With RPBE//r²SCAN+rVV10, we obtain for H2O adsorbed on a full inhibitor layer of 2,2,6,6-tetramethyl-3,5-heptanedione (enol) (bound by Hthd → C11H19O2* + ½ H2; 1.9 per nm²) on bare Ru(0001) (1.57 nm² cell) (remark: r2SCAN+rVV10 missed its lab check on layers' densities and losses; the reference surface relaxed to a lower form) a molecular adsorption energy (negative if bound) of -0.41 eV.
With ωB97M-V//r²SCAN+rVV10, we obtain for H2O adsorbed on a full inhibitor layer of 2,2,6,6-tetramethyl-3,5-heptanedione (enol) (bound by Hthd + OH* → C11H19O2* + H2O; 1.7 per nm²) on amorphous HfO2 with 6.7 OH per nm² (1.19 nm² cell) (remark: r2SCAN+rVV10 missed its lab check on layers' densities and losses; one patch of a glass that a learned potential made) a molecular adsorption energy (negative if bound) of -1.16 eV.
With rev-vdW-DF2//r²SCAN+rVV10, we obtain for (cyclopentadienyl)tris(dimethylamido)hafnium adsorbed on (111) face of TiN with a complete NH adlayer in the bulk-continuation nitrogen sites (simulation cell cross-section 0.93 nm²) (remark: not checked against measurements) a molecular adsorption energy (negative if bound) of -0.79 eV.
With optB88-vdW//r²SCAN+rVV10, we obtain for tricarbonyl(1,3-cyclohexadiene)ruthenium adsorbed on a full inhibitor layer of acetylacetone (enol) (bound by Hacac → C5H7O2* + ½ H2; 2.7 per nm²) on clean (111) facet of Cu (simulation cell cross-section 1.48 nm²) (remark: not checked against measurements; the inhibitors move aside, over an unknown barrier) a molecular adsorption energy (negative if bound) of -0.49 eV.
Calculations on tricarbonyl(trimethylenemethane)ruthenium adsorbed on a full inhibitor layer of phenol (bound by phenol + OH* → C6H5O* + H2O; 4.1 per nm²), less one molecule per cell, on a-SiO₂ (4.1 OH/nm²) (simulation cell cross-section 1.45 nm²) with r²SCAN+rVV10 (remark: not checked against measurements; one patch of a glass that a learned potential made; the slab has a lower form) yield a molecular adsorption energy (negative if bound) of -0.63 eV.
Calculations on MoO2Cl2 adsorbed on a full inhibitor layer of butanethiol (bound by BuSH → C4H9S* + ½ H2; 6.5 per nm²) on pristine NiAl(110) (simulation cell cross-section 0.92 nm²) with r²SCAN+rVV10 (remark: not checked against measurements) yield a molecular adsorption energy (negative if bound) of -0.62 eV.
Calculations on HfCl4 adsorbed on a full inhibitor layer of acetone (bound by acetone → C3H5O* + ½ H2; 4.7 per nm²), less one molecule per cell, on bare W(110) (1.48 nm² cell) with optB88-vdW//r²SCAN+rVV10 (remark: not checked against measurements) yield a molecular adsorption energy (negative if bound) of -0.78 eV.
With r²SCAN+rVV10, we obtain for dichlorobis(cyclopentadienyl)hafnium adsorbed on OH-terminated disordered RuO₂ layer on Ru(0001) at 3.8 OH/nm², modelling native ruthenium oxide (simulation cell cross-section 1.57 nm²) (remark: not checked against measurements; includes a rearrangement of the surface; one patch of a glass that a learned potential made) a molecular adsorption energy (negative if bound) of -1.53 eV.
With ωB97M-V//r²SCAN+rVV10, we obtain for (cyclopentadienyl)tris(dimethylamido)hafnium adsorbed on (2×1)-reconstructed Si(100) with each dimer capped by one OH and one H (OH groups all on the same side of the row) (simulation cell cross-section 1.18 nm²) (remark: not checked against measurements) a molecular adsorption energy (negative if bound) of -1.06 eV.
With optB88-vdW//r²SCAN+rVV10, we obtain for H2 adsorbed on amorphous MoO3 with 4.1 OH per nm² (a model of molybdenum's native oxide), carrying the product of Ru(cymene)(chd) → Ru(cymene)* + chd (1.46 nm² cell) (remark: not checked against measurements; includes a rearrangement of the surface; one patch of a glass that a learned potential made; the precursor's own reaction is doubtful) a molecular adsorption energy (negative if bound) of -0.20 eV.
Calculations on H2 adsorbed on amorphous Ta₂O₅ with 4.7 OH per square nanometre, following O-H* + MoO₂Br₂ → O-MoO₂Br* + HBr (simulation cell cross-section 1.27 nm²) with ωB97M-V//r²SCAN+rVV10 (remark: not checked against measurements; one patch of a glass that a learned potential made; the precursor's own reaction is doubtful; the reference surface relaxed to a lower form; the slab has a lower form) yield a molecular adsorption energy (negative if bound) of -0.12 eV.
Calculations on H2 adsorbed on amorphous WO3 with 4.1 OH per nm² (a model of tungsten's native oxide), carrying the product of O-H* + Ru(C6H6)(chd) → O-Ru(C6H6)(chd·H)* (simulation cell cross-section 1.46 nm²) with r²SCAN+rVV10 (remark: not checked against measurements; one patch of a glass that a learned potential made) yield a molecular adsorption energy (negative if bound) of -0.09 eV.
With rev-vdW-DF2//r²SCAN+rVV10, we obtain for MoO2Cl2 adsorbed on a full inhibitor layer of hexanethiol (bound by HexSH → C6H13S* + ½ H2; 5.9 per nm²) on clean (110) facet of Mo (simulation cell cross-section 1.54 nm²) (remark: not checked against measurements; it binds more strongly between the inhibitors) a molecular adsorption energy (negative if bound) of -0.57 eV.
Calculations on (1,3-cyclohexadiene)(p-cymene)ruthenium adsorbed on hydroxylated monoclinic ZrO2(-111), with 4.5 bridging OH per nm² (1.33 nm² cell) with ωB97M-V//r²SCAN+rVV10 (remark: not checked against measurements) yield a molecular adsorption energy (negative if bound) of -1.35 eV.
Calculations on HfCl4 adsorbed on a full inhibitor layer of phenol (bound by phenol → C6H5O* + H*; 1.7 per nm²), less one molecule per cell, on amorphous Si₃N₄ with 4.3×10¹⁴ cm⁻² NH₂ and 4.3×10¹⁴ cm⁻² NH (simulation cell cross-section 1.16 nm²) with optB88-vdW//r²SCAN+rVV10 (remark: not checked against measurements; one patch of a glass that a learned potential made; the slab has a lower form) yield a molecular adsorption energy (negative if bound) of -2.00 eV.